Within ωB97M-V//ωB97X-D3(BJ), the gas-phase oxygen transfer RhCp + N2O → RhOCp + N2 (remark: this method missed its lab check on activation energies) is found to have an enthalpic barrier at 298 K from infinitely separated reactants along the triplet reaction path of -28.6 kJ/mol.

Within r²SCAN, N on O's site in amorphous In-Ga-Zn oxide (In:Ga:Zn = 3:1:2) (at an O site originally bonded to In at 2.10 Å, In at 2.18 Å, In at 2.21 Å, In at 2.27 Å) (remark: a learned potential made the glass; not checked against measurements, and a related check on crystals missed; the RPA puts such levels lower in energy; one site in one model; includes a lasting rearrangement of the glass) is found to have a (+/-) defect level below the bottom of the conduction band of 0.44 eV.

the reaction SnCl2(CO)(g) + e⁻ → SnCl2⁻(g) + CO⁺(g) + e⁻ was studied in PBE0-D3(BJ)//ωB97X-D3(BJ) (remark: not checked against measurements), where its thermochemical onset at 0 K equals 12.57 eV.

the gas-phase reaction NH2I → NH2 + I was studied in a collision-limit estimate on r2SCAN-D4//PBE0-D3(BJ) (remark: not checked against measurements), where its log10 of the upper limit to the high-pressure-limit rate constant (s⁻¹) at 200 °C equals -2.5, its log10 of the upper limit to the high-pressure-limit rate constant (s⁻¹) at 300 °C equals 0.7 and its log10 of the upper limit to the high-pressure-limit rate constant (s⁻¹) at 400 °C equals 3.0.

Within r²SCAN, Ge-site Sb impurity at the 90-degree Shockley partial dislocation in germanium in Fd-3m, cubic (Burgers vector 1/6⟨112⟩, line along ⟨110⟩, glide plane (111), core structure: glide set, with the double-period reconstruction, one defect per 16.1 Å of line) (remark: this method missed its lab check in Si) is found to have a defect–dislocation interaction energy at defect charge q = +1, with attraction counted as positive of 0.23 eV.

Within HISS, Cu on Hf's site in HfZrO4 in Pc (net spin 3 μB at charge +2 and 4 μB at charge +1, in a metastable form at charge +1) (remark: the same atoms are lower as another defect; one charge is never the lowest (negative U); such values missed their lab check) is found to have a spectral width of the emission at T = 0 K (e⁻ capture, initial q = +2) of 0.57 eV.

Within ωB97M-V//ωB97X-D3(BJ), the gas-phase dissociative electron attachment e⁻ + SiH2Ph → SiH2 + Ph⁻ (remark: not checked against measurements) is found to have a thermochemical onset at 0 K of 2.03 eV.

Within a collision-limit estimate on ωB97M(2)//PBE0-D3(BJ) with Lindemann falloff, the gas-phase reaction Al(dmap)I2 → AlI2 + dmap (dmap: 1-dimethylamino-2-propoxide) (remark: not checked against measurements) is found to have a lg(k_upper / s⁻¹) at 300 °C, 100 Pa of N2 of -32.5.

Within LC-ωPBE-D3(BJ)/SMD//B3LYP-D4, Ge-O bond breaking by Cl⁻(aq) in GeO2 modeled as a Ge(OH)3-OGe(OH)3 cluster (3 additional explicit water molecules, 1 M etchant, associative mechanism) (remark: this method missed its lab check) is found to have a Gibbs energy of activation at 25 °C taken as the largest increase from the reactants or any preceding minimum of 72.8 kJ/mol and a lg(k/s⁻¹) per bond from Eyring theory at 25 °C and c(etchant) = 1 mol/L of 0.0.

Within optB88-vdW//rev-vdW-DF2, the reaction SiI3N(CH3)2* → N(CH3)2* + SiI3* on Si-terminated TaSi2(10-12) (remark: not checked against measurements) is found to have a ΔE_rxn (species adsorbed separately) of -1.25 eV.

Within unimolecular rate theory on ωB97M-V//PBE0-D3(BJ), gaseous AlBrCl2 (N2 bath gas at 100 Pa, reactant at 10 Pa) (remark: this method missed its lab check on main-group rates) is found to have a log10 of an upper bound on the total one-step unimolecular decomposition rate in s⁻¹ at 100 °C of -43.0, a log10 of an upper bound on the total one-step unimolecular decomposition rate in s⁻¹ at 200 °C of -31.2, a log10 of an upper bound on the total one-step unimolecular decomposition rate in s⁻¹ at 300 °C of -23.6 and a log10 of an upper bound on the total one-step unimolecular decomposition rate in s⁻¹ at 400 °C of -18.4.

the abstraction reaction WOF4 + H → WOF3 + HF in the gas phase was studied in r2SCAN-D4//ωB97X-D3(BJ) (remark: the same calculation in ωB97M-V missed its lab check on transition metals' reaction enthalpies; strong spin-orbit coupling is left out), where its enthalpy change from reactants to products at 298 K equals 0.7 kJ/mol.

Within binary-encounter-Bethe (BEB) theory on Hartree-Fock orbitals with an ωB97M-V threshold, gaseous Zr(allyl)Cl3 (name: (allyl)trichlorozirconium) (remark: not checked against measurements; Hartree-Fock's electronic state may differ from DFT's) is found to have a maximum total electron ionization cross section σ_max of 19.6 Å² and an electron kinetic energy at the ionisation cross-section peak (E_peak) of 73 eV.

the reaction Rh(acac)(cod)* → Rh(CH3C(O)CHC(CH2)O)(cod)* + H* on Rh(111) precovered with 5.7 NH per nm² (1.57 nm² cell, acac: acetylacetonate, cod: 1,5-cyclooctadiene) was studied in harmonic transition-state theory on RPBE//rev-vdW-DF2 (remark: may be too fast, as any rise to the separated fragments isn't counted; the reactant is unbound in this method, so this means little), where its log10 of the forward rate coefficient in s⁻¹ at 200 °C equals -21.4, its log10 of the forward rate coefficient in s⁻¹ at 300 °C equals -15.8 and its log10 of the forward rate coefficient in s⁻¹ at 400 °C equals -11.8.

A complex of hafnium on the indium site and a missing zinc atom in IGZO in P2/m, monoclinic (Ga and Zn ordered in rows, charge 0, spin 1/2, on the In site with 6 O at a mean 2.19 Å, about C1 symmetry, nucleus: Hf with 7 O at 2.00 to 2.44 Å, part of the defect, 4.31 Å from the atom with the most spin) was studied in DD-PBE0 on HSE06 geometries (remark: this charge is never the stable one; the isotropic part lacks core polarization), where its isotropic hyperfine coupling constant of ¹⁷⁷Hf equals -0.29 MHz and its dipolar ¹⁷⁷Hf hyperfine coupling constant T (A∥ = a_iso + 2T) equals 0.08 MHz.

Within ωB97M-V//ωB97X-D3(BJ), the gas-phase dissociation WCl4(OH)⁻ → WCl4⁻ + OH (remark: not checked against measurements) is found to have a ΔE_diss(0 K) of 4.43 eV.